Computed values

Q: What does HSE06+D3(BJ) give for a neutral Se-site vacancy (V<sub>Se</sub>) (site 2 of 5) in SnPt<sub>2</sub>SSe<sub>5</sub> in P3m1 (36-atom simulation cell, with respect to the elemental phases) (remark: doubtful: it includes the strain energy of another functional's geometry)?
A: The E<sub>form</sub> is 2.70 eV.

Task: estimate the PBEsol result for a neutral Cd-site vacancy (V<sub>Cd</sub>) (site 1 of 3) in ordered Cd<sub>0.5</sub>Zn<sub>0.5</sub>O in P3m1 (36-atom simulation cell, with respect to the elemental phases).
Answer: E<sub>form</sub> 4.56 eV